DFT-r2SCAN predicts that Ta₂IrSi [P4₂/n] has a crystallographic density Dx of 15.34 g/cc, an energy relative to competing phases of 83 meV/atom, an E_coh of 7.59 eV per atom and a density of states at the Fermi level of 0.40 per eV per atom.
r2SCAN+rVV10 predicts that Sc₂GeSb₂S₈(201̄) surface [C2/m] has a γ_surf of 0.25 J/m².
PBEsol+DMFT at 600 K with a fixed double counting gives LiFe₃PdGa₃Al₂ [P4/nmm] (double counting: fixed, kelvin: 600) a magnetic-ion character at the poorer band edge in DMFT, set to 0 if gapless or if a wide band determines the gap of 0.00 %.
r2SCAN+rVV10 gives NbWS₅ [Pm] a V/N of 20.1 Å³ per atom.
r2SCAN+rVV10 gives RhMo₂Te₄ [P6₃/mmc] a crystallographic density Dx of 7.83 g/cc, an energy relative to competing phases of 291 meV/atom, an E_coh of 4.04 eV per atom and a density of states at the Fermi level of 0.41 per eV per atom.
DFT-r2SCAN predicts that GaGe₂Bi [R3m] has a crystallographic density Dx of 6.42 g/cc, an energy relative to competing phases of 94 meV/atom, an E_coh of 3.14 eV per atom and a density of states at the Fermi level of 0.09 per eV per atom.
DFT-r2SCAN predicts that Rh₂CoGa(110) surface [Fm3̄m] has a vacuum work function of 4.74 eV.
DFT-r2SCAN predicts that ThFeC [P42/mmc] has a shear modulus μ of 58 GPa and a modulus of elasticity of 152 GPa.
DFT-r2SCAN predicts that Ni3Ga2Ge [P63/mmc] has a net magnetic moment μ of 0.00 μ_B/atom.
DFT-r2SCAN gives Hf₂Nb₂Mn₆GaAl [P3̄m1] a ΔHf of -0.24 eV per atom.
r2SCAN+rVV10 predicts that Sr₃As₄O₁₂Br₂ [R3̄] has a shear modulus μ of 40.8 GPa and a modulus of elasticity of 102 GPa.
r2SCAN+U gives Cu₂Cd(BO₃)₂ [I4̄2m] a calculated energy band gap of 2.09 eV.
DFT-r2SCAN predicts that defect chalcopyrite HgGa₂Se₄ has a high-frequency dielectric constant ε∞ (r2SCAN) of 7.60.
DFT-r2SCAN gives Cu₂MoO₃ [P1] a crystallographic density Dx of 5.78 g/cc, an energy relative to competing phases of 41 meV/atom, an E_coh of 5.00 eV per atom and a density of states at the Fermi level of 0.16 per eV per atom.
DFT-HSE06 gives CoSO₃·5H₂O [P1] a calculated lowest direct bandgap of 4.89 eV.
DFT-PBEsol predicts that Mn₄Fe₃S₇ [Pmmn] has a V/N of 16.9 Å³ per atom.
r2SCAN+rVV10 gives InSe [R3̄] a crystallographic density Dx of 4.60 g/cc, an energy relative to competing phases of 90 meV/atom and an E_coh of 3.24 eV per atom. When InSe (phase not stated) is measured, the density is 5.55 g/cm³.
DFT-r2SCAN gives NiGe₃ [P3̄m1] a ΔHf of -0.07 eV per atom.
r2SCAN+U gives VB₂O₄ [Cc] a ΔHf of -2.46 eV per atom.
AFQMC on cohesion (against r2SCAN) gives Be₂SiON₂ [Cmc2₁] an AFQMC correction to the cohesive energy of -0.04 eV per atom.
DFT-r2SCAN predicts that Y₃NiBSe₇ [P6₃] has a highest magnetic moment on any atom of 1.30 Bohr magnetons, a spontaneous magnetization of 0.00 T and a lowest energy among non-FM spin configurations, referenced to FM of -45 meV per magnetic atom.
r2SCAN+U predicts that MnTiO₂(OH)₂ [Fdd2] has a highest magnetic moment on any atom of 4.19 Bohr magnetons, a spontaneous magnetization of 0.00 T and a lowest energy among non-FM spin configurations, referenced to FM of -19 meV per magnetic atom.
r2SCAN+rVV10 gives Si2CO2 [I41/amd] a crystallographic density Dx of 3.03 g/cc, an energy relative to competing phases of 242 meV/atom and an E_coh of 6.33 eV per atom.
DFT-r2SCAN gives LiTmO₂ [I4₁/amd] a crystallographic density Dx of 7.19 g/cc and an energy relative to competing phases of 9 meV/atom.
DFT-r2SCAN predicts that Ti₆N [P3̄1c] has a bulk modulus B of 140 GPa.
r2SCAN+U+rVV10 gives YBiCo₂Se₅ [P2₁/m] a calculated lowest direct bandgap of 1.07 eV.
DFT-r2SCAN gives Nb₂₈V₂Si₅ [C2/m] (without spin polarization) a V/N of 17.2 Å³ per atom.
DFT-r2SCAN predicts that CoNiPd₂ [P4/mmm] has a net magnetic moment μ of 0.89 μ_B/atom.
DFT-r2SCAN predicts that V₅Ru₂Pt₃ [Cmmm] has a crystallographic density Dx of 12.46 g/cc, an energy relative to competing phases of 68 meV/atom, an E_coh of 5.77 eV per atom and a density of states at the Fermi level of 0.62 per eV per atom.
DFT-HSE06 gives Rb₂KNaTc₂O₃(PO₄)₂ [R3] a highest magnetic moment on any atom of 1.38 Bohr magnetons, a spontaneous magnetization of 0.00 T and a lowest energy among non-FM spin configurations, referenced to FM of -379 meV per magnetic atom.
r2SCAN+rVV10 predicts that 2H-WSeS [P63mc] has a crystallographic density Dx of 8.45 g/cc, an energy relative to competing phases of 7 meV/atom and an E_coh of 5.48 eV per atom.
DFT-r2SCAN predicts that Cu₂RuO₄ [P1̄] has a highest magnetic moment on any atom of 0.88 Bohr magnetons, a spontaneous magnetization of 0.03 T and a magnitude of the spin polarisation P at the Fermi energy of 10 %.